First-principles data

r²SCAN run on a-InGaZnO4 (low density, 5.53 g/cc), Ga atom (bonded to 4 O; 3.56 Å from the defect) at interstitial H (charge -1; as H on metal; nearest metals Zn at 1.6 Å, Zn at 1.7 Å, Zn at 2.9 Å, Zn at 3.1 Å and In at 3.3 Å) (remark: not checked against measurements; a learned potential made the glass; usually not the lowest form at this charge; without the cell's charged background, about 0.2 eV higher per unit of positive charge; with the core hole its sign may differ) finished: initial-state contribution to the Ga 1s binding energy shift from the average over Ga atoms in the defect-free film = -0.21 eV, initial-state ΔBE(Ga 1s) vs. the same atom without the defect = -0.07 eV